Simulation summary

Q: What does r2SCAN+U give for rhombohedral MoTaMg₂O₆ (space group R3) (temperature: 600 K)?
A: The phonon thermal conductivity along the a axis is 4.2 W m-1 K-1, the κ_lat (b axis) is 4.2 W m-1 K-1 and the c-axis lattice thermal conductivity is 4.3 W m-1 K-1.

Q: What does r2SCAN give for Hg2Mo2O7 (space group P-1) (at 300 K)?
A: The phonon thermal conductivity along the a axis is 2.7 W m-1 K-1, the κ_lat (b axis) is 1.8 W m-1 K-1 and the c-axis lattice thermal conductivity is 2.5 W m-1 K-1.

Task: estimate the r2SCAN+U result for monoclinic VNa₂OF₄ (space group C2/c) (temperature: 300 K).
Answer: phonon thermal conductivity along the a axis 1.4 W m-1 K-1, κ_lat (b axis) 1.0 W m-1 K-1 and c-axis lattice thermal conductivity 1.4 W m-1 K-1

Task: estimate the r2SCAN result for Ca2HfO4 (space group Pbca) (at 300 K).
Answer: lattice thermal conductivity (kL) 5.1 W m-1 K-1, κL (isotopically pure) 5.2 W m-1 K-1, lattice thermal conductivity including grain-boundary scattering (100 nm grains) 3.7 W m-1 K-1, lattice heat diffusivity 2.1 mm²/s, volumetric heat capacity at constant volume 2.44 MJ/(m³ K) and heat-capacity-weighted anharmonic linewidth-to-frequency ratio in percent 2.1